First-principles data

Pt2Se10Sn2Ti (C2/m), at 6 gigapascals by rev-vdW-DF2 → electronic DOS in a window of about ±0.4 eV centered on the Fermi energy 0.301 states/eV per atom
Ti2Al3Ir3 (R-3m) by BEEF-vdW → V/N 15 A^3/atom
Ge2HgS2Te (P-3m1) by MACE-MPA-0 (machine-learned potential) → softest optical mode frequency at q = 0 (negative if unstable) -49.49 cm^-1
hafnium triselenide (P2_1/m) by rev-vdW-DF2 → electronic DOS in a window of about ±0.2 eV centered on the Fermi energy 0.118 states/eV per atom
Bi3S3Sb (P2_1/m) by PET-OMAD-S (machine-learned potential) → softest optical mode frequency at q = 0 (negative if unstable) 19.84 cm^-1
AlBiSe (Pnma) by r²SCAN → average electron effective mass 0.41 m0
AcNaPb2S4 (Cmme) by r²SCAN → orientationally averaged effective hole mass (harmonic average) 0.562 m0, energy difference ΔE with respect to the I4/mmm ordered configuration 21.40 meV/atom
Cd3Se2Sn2Te3 (C2/m), (001) biaxial strain, ε = +0.75% by WC → electronic DOS in a window of about ±0.2 eV centered on the Fermi energy 0.117 states/eV per atom
MoS4W (Amm2) by LDA → ΔEf -1.2 eV per atom
Ga2InLa6 (P-62m) by HSE06 → electronic DOS in a window of about ±0.2 eV centered on the Fermi energy 0.638 states/eV per atom
AlLu2O6Sc (C2/m), -1.5% strain applied along the [010] axis by DD-r2SCANH → calculated VBM–CBM gap 6.6 eV
Al2BaHfO6 (R-3) by MACE-MPA-0+D3(BJ) (machine-learned potential) → second-order elastic constant C44 21.49 GPa, isotropic Poisson ratio (VRH) 0.308, speed of sound (longitudinal, polycrystalline) 5.571 km s⁻¹, shear sound speed (polycrystalline) 2.937 km s⁻¹, Debye temperature from elastic constants 401.2 K